Simulation summary

Within DFT-HSE06, interstitial Mo in wurtzite GaN (P63mc) (charge +1, spin 1/2, about C3v symmetry, nucleus: Ga with 4 N at 1.92 to 2.00 Å and 1 Mo at 2.69 Å, 2.69 Å from the atom with the most spin, mean of 3 alike) (remark: the isotropic part lacks core polarization) is found to have an A_iso(⁶⁹Ga) of -1.23 MHz and a ⁶⁹Ga anisotropic hyperfine parameter b (A∥ = a + 2b) of -0.69 MHz.